First-principles data

trigonal SnSi5C6 (space group P3m1), neutral Sn vacancy, 48-atom cell, from the pure elements by PBEsol (remark: doubtful: it includes the strain energy of another functional's geometry) → E_form 3.71 eV
orthorhombic Ni-Cu-Al compound NiCuAl (space group Imm2), neutral Al vacancy, 27-atom cell, from the pure elements by r²SCAN (remark: doubtful: it includes the strain energy of another functional's geometry) → E_form 2.69 eV
SrMgSe2 (space group R-3m), neutral Se vacancy, under -1.5% of biaxial strain in the (0001) plane ({111} on the underlying cubic axes), 28-atom cell, from the pure elements by SevenNet-0 (machine-learned potential) → E_form 2.33 eV
hexagonal diamond Si (space group P63/mmc), neutral Si vacancy, 48-atom cell, from the pure elements by PBEsol → E_form 3.43 eV; vs observed: Si (Fd-3m): vacancy formation energy = 3.6 eV (error 0.2 eV)
rock-salt MgO, neutral Li at an interstitial site, 54-atom cell, O-rich by r2SCAN+rVV10 → E_form 5.93 eV
orthorhombic SnPb3SSe2Te (space group Pmmm), neutral Se vacancy, 32-atom cell, from the pure elements by MACE-MPA-0 (machine-learned potential) → E_form 2.08 eV
orthorhombic aluminum hydride (AlH3) (space group Pnnm), neutral Al vacancy (site 1 of 2), 48-atom cell, H-rich by PBE → E_form 3.90 eV
spinel ZnGa2O4, neutral O vacancy, 28-atom cell, from the pure elements by SevenNet-0 (machine-learned potential) → E_form 5.45 eV
InAlN2 (space group Cm), neutral In vacancy, under +1% of biaxial strain in the (10-10) plane (on the ordered crystal's own axes), 32-atom cell, from the pure elements by PBEsol → E_form 6.04 eV
orthorhombic molybdenum tungsten sulfide (MoW3S8) (space group Imm2), neutral S vacancy (site 4 of 4), 24-atom cell, from the pure elements by PBE+D3(BJ) → E_form 3.46 eV
monoclinic Li5PCl2 (space group P2/m), neutral Li vacancy (site 1 of 5), 32-atom cell, from the pure elements by r2SCAN+D4 (remark: doubtful: it includes the strain energy of another functional's geometry) → E_form 2.22 eV
LiNbO3-type LiTaO3, neutral Ta vacancy, 40-atom cell, from the pure elements by r²SCAN → E_form 19.19 eV
triclinic In4NPAs2 (space group P1), neutral O at an interstitial site, 32-atom cell, from the pure elements by SevenNet-l3i5 (machine-learned potential) → E_form -1.24 eV
monoclinic beryllium zinc oxide (Be5ZnO6) (space group Cm), neutral O interstitial, 36-atom cell, from the pure elements by r²SCAN → E_form 2.19 eV
monoclinic tantalum niobium nitride (Ta5NbN3) (space group Cm), neutral Nb-on-Ta antisite defect (site 3 of 3), 27-atom cell, from the pure elements by LAK (remark: doubtful: it includes the strain energy of another functional's geometry) → E_form -0.11 eV
rhombohedral magnesium cadmium zinc oxide (Mg2CdZn2O5) (space group R3m), neutral Zn vacancy (site 1 of 2), 30-atom cell, from the pure elements by SevenNet-0 (machine-learned potential) → E_form 5.29 eV
monoclinic iridium platinum silicide (IrPtSi2) (space group Cm), neutral Ir vacancy (site 3 of 3), 32-atom cell, from the pure elements by PBE (remark: doubtful: it includes the strain energy of another functional's geometry) → E_form 2.39 eV
monoclinic Hf5N5O2 (space group C2/m), neutral Hf vacancy (next to 5 N and 1 O), 36-atom cell, from the pure elements by r²SCAN → E_form 6.17 eV
InGa2Al3N6 (space group Pm), neutral Ga interstitial, 24-atom cell, from the pure elements by LDA (remark: doubtful: it includes the strain energy of another functional's geometry) → E_form 7.74 eV
zinc-blende CdSe (space group F-43m), neutral Se-on-Cd antisite defect, 32-atom cell, Se-rich by PBE → E_form 1.32 eV
tetragonal Fe-Co-Cu compound Fe2Co3Cu3 (space group P4mm), neutral Fe-on-Cu antisite defect (next to 2 Co, 6 Cu and 4 Fe), 32-atom cell, from the pure elements by r²SCAN (remark: doubtful: it includes the strain energy of another functional's geometry) → E_form -0.14 eV
BiSbSeTe2 (space group R3m), neutral Sb-on-Bi antisite, under +2.4% of biaxial strain in the (0001) plane, 35-atom cell, from the pure elements by vdW-DF2 (remark: doubtful: it includes the strain energy of another functional's geometry) → E_form 0.15 eV
CrB-type TaB, neutral B vacancy, 28-atom cell, Ta-rich by PBEsol → E_form 1.26 eV
trigonal Mg-Ag compound MgAg (space group P3m1), neutral Mg vacancy (site 1 of 6), 48-atom cell, Mg-rich by PBEsol (remark: doubtful) → E_form 0.89 eV
trigonal MoSSe (space group P3m1), neutral Se vacancy (site 2 of 4), 36-atom cell, from the pure elements by PET-OMat-S+D3(BJ) (machine-learned potential) → E_form 3.05 eV
HfZrSe4 (space group I-4m2), neutral Se vacancy (next to 1 Hf and 2 Zr), 30-atom cell, from the pure elements by PBEsol → E_form 2.29 eV
triclinic gold indium antimonide (AuIn2Sb2) (space group P-1), neutral Au-on-In antisite defect, 30-atom cell, from the pure elements by PBEsol → E_form 0.20 eV
NaCl-type YS, neutral S vacancy, 32-atom cell, Y-rich by LDA (remark: doubtful: it includes the strain energy of another functional's geometry) → E_form 0.04 eV
stannite Cu2HgSnSe4, neutral Se vacancy, 32-atom cell, from the pure elements by PBEsol (remark: doubtful) → E_form 1.68 eV
HfZrN2 (space group P-6m2), neutral O interstitial, 36-atom cell, from the pure elements by MACE-MPA-0 (machine-learned potential) → E_form -0.89 eV
monoclinic indium gallium aluminum arsenide (In2GaAl2As5) (space group Cm), neutral Ga-on-In antisite defect (site 2 of 2), 30-atom cell, from the pure elements by r²SCAN (remark: doubtful: it includes the strain energy of another functional's geometry) → E_form -0.26 eV
cadmium tin chloride (CdSnCl6), neutral Sn vacancy in a sheet, 32-atom cell, from the pure elements by PET-OMat-S+D3(BJ) (machine-learned potential) → E_form 8.76 eV